compound; symmetry; case; observed; functional; remark; result
Cr2Cu2Sr2TeS5; No. 6; -; -; PBEsol; -; formation energy from the elements -0.96 eV atom⁻¹
Ge3S4Te2; No. 164; -; -; optB88-vdW; doubtful: it includes the strain energy of another functional's geometry; formation energy from the elements -0.23 eV atom⁻¹
BaSiP2O8; C2/m; -2.4% biaxial strain in the (001) plane; -; HSE06+BSE; -; n at 589 nm including e–h interaction 1.727
Cu2CsP; No. 141; pressure: 2 GPa; -; HSE06; -; calculated smallest direct gap 1.832 eV
CdPt4U; No. 216; -; -; HSE06; not the ground state; "DOS near E_F (about ±0.2 eV) 0.930 states/eV per atom; spin polarisation near the Fermi level 65.84 %; highest spin moment of any atom 1.988 μ_B"
Pd2Cu13; P-1; -; -; PBEsol; -; lowest zone-center optical phonon frequency (negative if imaginary) 103.0 cm-1
tin(II) sulfide; No. 221; -; -; PBEsol; -; "DOS near E_F (about ±0.2 eV) 0.523 states/eV per atom; Fermi velocity averaged over the Fermi surface 6.661 10⁵ m/s"
PbSbAsO6; No. 149; lattice parameters set to BaSbAsO6 values; -; PBEsol; -; "elastic stiffness coefficient c13 31.34 GPa; elastic stiffness coefficient c33 98.90 GPa; elastic stiffness coefficient c44 23.26 GPa; Poisson's ratio from the Hill-averaged bulk and shear moduli 0.295; longitudinal acoustic velocity (polycrystalline average) 4.634 km/s; S-wave velocity of the polycrystalline material 2.498 km/s"
P4SiSe8; F-43m; -; -; HSE06; doubtful: it includes the strain energy of another functional's geometry; formation energy from the elements 0.01 eV atom⁻¹
Sn4CuPd; No. 123; +1.5% strain along [001], no Poisson relaxation; -; HSE06; -; calculated band gap 0.00 eV
NiTi3S6; No. 148; uniaxially strained by -3% along [1-100]; unstrained Ni0.3333TiS2 (alloy): band gap 0 eV (a metal, no gap); r2SCAN; -; calculated band gap 0.00 eV
Ni5Co; No. 189; -; -; TM; -; net magnetic moment μ 0.85 Bohr magnetons per atom